First-principles data

Calculations on the F_O defect in a-In-Zn-O (In/Zn = 1/3) (mean over sites) with r²SCAN (remark: a learned potential made the glass; not checked against measurements; a lower hop is often missed; one hop doesn't show how mobile it is) yield a lowest Em for one F hop, q = +1 of 1.55 eV. With PBEsol on r²SCAN+rVV10 geometries, we obtain for a shorted capacitor of wurtzite Al0.67Sc0.33N (0001) on Al(111) and under Ru(0001) (8 cation planes thick, ordered alloy with zigzag chains of the rarer cation, fcc Al and hcp Ru strained to fit the film, abrupt single-domain model, polarized toward the top interface) (remark: not checked against measurements; an electrode reconstructed) a normal component of the electric field within the film (negative if directed against the polarisation) of 4.0 MV/cm. With TASK, we obtain for Si on C's site near the interface of SiO2 on 4H-SiC(11-20) (3.8 Å into the 4H-SiC from interface 1, at a site bonded to 4 Si) (remark: one site in one model; the same calculation in HSE06 missed its lab check) a (+1/0) charge transition level above the VBM of 4H-SiC of 0.06 eV. With r²SCAN on r²SCAN+rVV10 geometries, we obtain for the reaction As-Se + H2 → As-H + H-Se of one molecule with one As-Se bond in amorphous phase of As2Se3 (at one 2.46 Å bond picked as typical, with the attacked As bonded to 3 Se, and the leaving Se to 1 Se and 1 As at an angle of 108° to the bond) (remark: the same calculation in r2SCAN+rVV10 missed its lab check on reaction energies; a learned potential made the glass) a reaction energy ΔE referenced to the isolated molecule and the bare glass, negative if favorable of 0.43 eV.